First-principles data

[HSE06] CaMg2WO6 (R3, No. 146): computed E_g = 4.96 eV
[r²SCAN+D3(BJ)+SOC] cesium zirconium chloride (Cs2ZrCl6) (P-3m1, No. 164), uniaxial [1-100] strain of +1.5%: energy relative to the unstrained structure = 0.589 meV per atom, stress along the uniaxial loading direction (positive for tension) = 0.403 GPa
[r2SCAN] Ta3NbRh4In2 (Amm2, No. 38), +1.6% isotropic strain within the (010) plane: unit cell dimension a = 4.524 Å, cell length b = 4.387 Å, c = 17.32 Å, crystallographic density D_x = 12.34 g/cm3, average nearest-neighbour interatomic distance = 2.699 Å, d_min(Nb–first shell) = 2.658 Å
[r2SCAN] Zr2Nb5 (R-3m, No. 166): cell volume per atom = 19.2 Å^3/atom
[LDA] Zn2Sn (Fm-3m, No. 225): D(E) averaged from about 0.2 eV below to about 0.2 eV above E_F = 0.262 states/eV per atom, average electron speed at the Fermi level = 11.52 10⁵ m/s, second-order elastic constant C11 = 60.90 GPa, second-order elastic constant C12 = 64.49 GPa, second-order elastic constant C44 = 1.34 GPa
[WC] ScZrRuIr (F-43m): D(E) averaged from about 0.2 eV below to about 0.2 eV above E_F = 0.272 states/eV per atom
[GW (G0W0 from r²SCAN)] Al3P2Sb (I-4m2, No. 119), uniaxial [001] strain of -1%: computed direct gap E_g,dir = 2.001 eV
[PET-MAD-S 1.6 (machine-learned potential)] CdZn3S3Te (P3m1, No. 156): bulk modulus B_0 = 61 GPa
[r2SCAN] GaPTe3Se (P1, No. 1): cell volume per atom = 32.2 Å^3/atom
[SevenNet-l3i5 (machine-learned potential)] MnFe2Si (Fm-3m) (remark: without LO-TO splitting): highest-frequency Γ mode without LO–TO splitting = 350 cm⁻¹
[PBEsol] Ba2YTaO6 (I4/m): wavenumber of the lowest-lying optical phonon at the Brillouin zone centre (negative if imaginary) = 25.23 cm⁻¹
[PET-OMat-S (machine-learned potential)] CdHg3Sb4As4 (R3m) (remark: doubtful: it relaxed to a cell whose proportions differ from the given one's by over 8%): ΔE_f = 0.06 eV per atom
[SG4] Cd2GeSiAs4 (I-4, No. 82), P = 6 GPa: computed E_g = 0.68 eV
[SG4] In2GaB6 (R-3m, No. 166): ΔE_f = 0.45 eV per atom
[r2SCAN] RhPt2Ga2 (P-3m1, No. 164): D(E) averaged from about 0.2 eV below to about 0.2 eV above E_F = 0.211 states/eV per atom
[LDA] SrClBr (R-3m, No. 166), -1% isotropic strain within the (11-20) plane: cell volume per atom = 28.5 Å^3/atom